Computed values

Rh at the Σ13 (510)[001] symmetric tilt grain boundary in bcc Mo (Mo substitutional site, 1.3 Å off the boundary plane, 1 solute/0.76 nm²) was studied in DFT (r2SCAN) (remark: this method missed its lab check), where its segregation energy relative to a substitutional site in bulk Mo (negative = favorable segregation) equals -1.03 eV.